Simulation summary

crystal, case, theory, remark, result
"Ru(0001), with a full layer of H in fcc hollows", "reaction Ru(dmbd)(CO)3 → Ru(dmbd)(CO)2* + CO* (Ru(dmbd)(CO)3 = tricarbonyl(2,3-dimethylbutadiene)ruthenium), 1.01 nm² cell", RPBE//r2SCAN+rVV10, not checked against measurements, "final-state energy with products adsorbed, relative to reactants at infinite separation 1.65 eV"
clean TiN(100), "reaction Mo(CO)6 → Mo(CO)5* + CO* at a full inhibitor layer of trimethoxy(phenyl)silane (bound by SiPh(OMe)3 → SiC8H11O2* + CH3O*; 1.1 per nm²), less one molecule per cell,, A = 1.78 nm² per cell", r2SCAN+rVV10, not checked against measurements; its electronic state is in doubt, "final-state energy with products adsorbed, relative to reactants at infinite separation -2.86 eV"
"HfO₂ (amorphous, 6.7 surface F per nm²)", "reaction MoO2Cl2 → MoO2Cl* + Cl* at a full inhibitor layer of (dimethylamino)trimethylsilane (bound by SiMe3(NMe2) + F* → C2H6N* + SiC3H9F; 2.5 per nm²), A = 1.19 nm² per cell", optB88-vdW//r2SCAN+rVV10, not checked against measurements; one patch of a glass that a learned potential made; the slab has a lower form, "final-state energy with products adsorbed, relative to reactants at infinite separation -1.06 eV"
amorphous Si₃N₄ with 4.3×10¹⁴ cm⁻² NH₂ and 4.3×10¹⁴ cm⁻² NH, "reaction [C2H3O2]* + MoCp2H2 → H* + [C2H3O2]MoH(C5H5)2 (MoCp2H2 = bis(cyclopentadienyl)dihydridomolybdenum) at a full inhibitor layer of acetic acid (bound by AcOH + NH2* → C2H3O2* + NH3; 4.3 per nm²), less one molecule per cell,, A = 1.16 nm² per cell", optB88-vdW//r2SCAN+rVV10, not checked against measurements; its edge-sharing tetrahedra may be unusually reactive; one patch of a glass that a learned potential made; the slab has a lower form, "final-state energy with products adsorbed, relative to reactants at infinite separation 0.15 eV; overall reaction energy, separated reactants to separated products 1.38 eV"
"bare tetragonal W2N(001), of the β-Mo2N type", "reaction Ru(EtCp)2 → C14H17Ru* + H* (by C-H scission, with the H going to the surface's N; Ru(EtCp)2 = bis(ethylcyclopentadienyl)ruthenium), 1.46 nm² cell", r2SCAN+rVV10, not checked against measurements; the slab has a lower form, "final-state energy with products adsorbed, relative to reactants at infinite separation -3.34 eV"
amorphous MoO₃ with 4.1 OH/nm² (model of the native oxide on Mo), "reaction O-H* + Hf(NMe2)4 → O-Hf(NMe2)3* + HNMe2 (Hf(NMe2)4 = tetrakis(dimethylamido)hafnium) at a full inhibitor layer of bis(dimethylamino)dimethylsilane (bound by SiMe2(NMe2)2 + H* → SiC4H12N* + C2H7N; 2.0 per nm²), A = 1.46 nm² per cell", optB88-vdW//r2SCAN+rVV10, not checked against measurements; one patch of a glass that a learned potential made, "final-state energy with products adsorbed, relative to reactants at infinite separation -2.12 eV; overall reaction energy, separated reactants to separated products -1.05 eV"
bare copper(111), "reaction [C3H7O]* + Hf(NMe2)4 → NMe2* + [C3H7O]Hf(NMe2)3 (Hf(NMe2)4 = tetrakis(dimethylamido)hafnium) at a full inhibitor layer of isopropanol (bound by iPrOH → C3H7O* + ½ H2; 3.4 per nm²), A = 1.48 nm² per cell", optB88-vdW//r2SCAN+rVV10, not checked against measurements, "final-state energy with products adsorbed, relative to reactants at infinite separation -1.02 eV; overall reaction energy, separated reactants to separated products -0.06 eV"
bare tungsten(110), "reaction SiMe2(tBu)(NMe2) → SiMe2(tBu)* + NMe2* (SiMe2(tBu)(NMe2) = (tert-butyl)(dimethylamino)dimethylsilane), A = 1.13 nm² per cell", optB88-vdW//r2SCAN+rVV10, not checked against measurements, "final-state energy with products adsorbed, relative to reactants at infinite separation -1.93 eV"
methyl-functionalized amorphous SiO₂ (model of SiOCH) with 2.8 Si-CH₃/nm² and 1.4 OH/nm², "reaction O-[C3H9Si]* + AlH3(NMe3) → O-AlH2(NMe3)* + [C3H9Si]H (AlH3(NMe3) = trihydrido(trimethylamine)aluminium) at a full inhibitor layer of (dimethylamino)trimethylsilane (bound by SiMe3(NMe2) + H* → SiC3H9* + C2H7N; 0.7 per nm²), A = 1.45 nm² per cell", ωB97M-V//r2SCAN+rVV10, not checked against measurements; one patch of a glass that a learned potential made; the slab may have a lower form, "final-state energy with products adsorbed, relative to reactants at infinite separation -0.96 eV; overall reaction energy, separated reactants to separated products -0.62 eV"
bare platinum(111), "reaction HfCp(NMe2)3 → Hf(C5H5)(NMe2)2* + NMe2* (HfCp(NMe2)3 = (cyclopentadienyl)tris(dimethylamido)hafnium), A = 1.07 nm² per cell", RPBE//r2SCAN+rVV10, not checked against measurements; its electronic state is in doubt; other bonds change too, "final-state energy with products adsorbed, relative to reactants at infinite separation 0.79 eV"
Si(100)-2×1 fully covered by H–Si–Si–NH₂ dimers with the same orientation along the row, "reaction N-H* + MoO2Cl2 → N-MoO2Cl* + HCl, A = 1.18 nm² per cell", HSE06-D3(BJ)//r2SCAN+rVV10, not checked against measurements, "overall reaction energy, separated reactants to separated products -0.22 eV"